Calculated properties

compound & theory & remark & result \\
\hline
a single Cu adatom on TiN(111), with a full layer of O in the places of the next N, and H on one O in three & transition-state theory on RPBE with r2SCAN+rVV10's prefactor & the same calculation in r2SCAN+rVV10 missed its lab check on barriers; the adatom is only metastable, as it can react with the surface; an idealized termination; only a scale, as the barrier is under 3 kT & single-path hopping rate in the most favourable direction at 400 °C 6.6e+11 s⁻¹ \\
a single Ti adatom on one layer of pseudomorphic Ti on Ta(110) & transition-state theory on PBEsol & not checked against measurements; functionals disagree on its spin; the added element's arrangement is assumed & single-path hopping rate in the most favourable direction at 25 °C 1.9e+10 s⁻¹; single-path hopping rate in the most favourable direction at 100 °C 5.2e+10 s⁻¹ \\
single adsorbed copper atom on bare (0001)-oriented theta-TaN terminated by its tantalum plane & transition-state theory on RPBE with rev-vdW-DF2's prefactor & the same calculation in r2SCAN+rVV10 missed its lab check on barriers; only a scale, as the barrier is under 3 kT & single-path hopping rate in the most favourable direction at 400 °C 1.6e+11 s⁻¹ \\
single Au adatom on a 1-ML pseudomorphic Au film on Ru(0001) & transition-state theory on r2SCAN+rVV10 & not checked against measurements; the added element's arrangement is assumed & single-path hopping rate in the most favourable direction at 25 °C 3.8e+10 s⁻¹ \\
a single Ru adatom on Cu(100) with Mg in a quarter of its top layer & transition-state theory on PBEsol with r2SCAN+rVV10's prefactor & not checked against measurements; the adatom is metastable, as it's lower once it enters or rearranges the surface; the added element's arrangement is assumed & single-path hopping rate in the most favourable direction at 25 °C 0.00088 s⁻¹; single-path hopping rate in the most favourable direction at 100 °C 1.3 s⁻¹; single-path hopping rate in the most favourable direction at 250 °C 5100 s⁻¹; single-path hopping rate in the most favourable direction at 400 °C 510000 s⁻¹ \\
single Ru adatom on W(110) with Zn in a quarter of its top layer & transition-state theory on RPBE with r2SCAN+rVV10's prefactor & not checked against measurements; the added element's arrangement is assumed & single-path hopping rate in the most favourable direction at 25 °C 7.6e-14 s⁻¹; single-path hopping rate in the most favourable direction at 100 °C 1e-08 s⁻¹; single-path hopping rate in the most favourable direction at 250 °C 0.0068 s⁻¹; single-path hopping rate in the most favourable direction at 400 °C 12 s⁻¹ \\
a single Mo adatom on two layers of pseudomorphic W on Mo(110) & transition-state theory on RPBE with r2SCAN+rVV10's prefactor & not checked against measurements; the added element's arrangement is assumed & single-path hopping rate in the most favourable direction at 25 °C 0.27 s⁻¹; single-path hopping rate in the most favourable direction at 100 °C 100 s⁻¹; single-path hopping rate in the most favourable direction at 250 °C 91000 s⁻¹; single-path hopping rate in the most favourable direction at 400 °C 3.9e+06 s⁻¹ \\
adsorbed Ag monomer on clean α-Al$_{2}$O$_{3}$(0001) & transition-state theory on r2SCAN+rVV10 & this method missed its lab check on barriers; the prefactor is assumed, and may be tenfold off & single-path hopping rate in the most favourable direction at 25 °C 3.4e+10 s⁻¹; single-path hopping rate in the most favourable direction at 100 °C 1.2e+11 s⁻¹ \\
isolated Co atom on 2×1-reconstructed Si(100) with each dimer atom capped by one Cl & transition-state theory on r2SCAN+rVV10 & this method missed its lab check on barriers; the search for paths was incomplete; it lies within the top layers, so is no ordinary adatom; may depend on the cell and k-mesh; functionals disagree on its spin & single-path hopping rate in the most favourable direction at 25 °C 8.2e-07 s⁻¹; single-path hopping rate in the most favourable direction at 100 °C 0.0057 s⁻¹; single-path hopping rate in the most favourable direction at 250 °C 140 s⁻¹; single-path hopping rate in the most favourable direction at 400 °C 38000 s⁻¹ \\
a single Mo adatom on one layer of pseudomorphic Ir on Rh(111) & transition-state theory on PBEsol & not checked against measurements; the added element's arrangement is assumed & single-path hopping rate in the most favourable direction at 25 °C 3500 s⁻¹; single-path hopping rate in the most favourable direction at 100 °C 230000 s⁻¹; single-path hopping rate in the most favourable direction at 250 °C 2.7e+07 s⁻¹; single-path hopping rate in the most favourable direction at 400 °C 3.7e+08 s⁻¹ \\
Co monomer on a pseudomorphic Ni monolayer supported on Co(0001) & transition-state theory on RPBE & not checked against measurements; the added element's arrangement is assumed & single-path hopping rate in the most favourable direction at 25 °C 5.1e+10 s⁻¹; single-path hopping rate in the most favourable direction at 100 °C 1.1e+11 s⁻¹ \\
a single C adatom on Al(111) & transition-state theory on r2SCAN+rVV10 & this method missed its lab check on barriers; the prefactor is assumed, and may be tenfold off & single-path hopping rate in the most favourable direction at 25 °C 190 s⁻¹; single-path hopping rate in the most favourable direction at 100 °C 31000 s⁻¹; single-path hopping rate in the most favourable direction at 250 °C 1.1e+07 s⁻¹; single-path hopping rate in the most favourable direction at 400 °C 3.1e+08 s⁻¹ \\
Cu/Rh(2 ML)/Ir(111) (single adatom, pseudomorphic film) & transition-state theory on r2SCAN+rVV10 with PBEsol's prefactor & not checked against measurements; the program warned about an electronic state; the slab's magnetism may be an artefact; the added element's arrangement is assumed & single-path hopping rate in the most favourable direction at 25 °C 1.5e+10 s⁻¹; single-path hopping rate in the most favourable direction at 100 °C 4.1e+10 s⁻¹ \\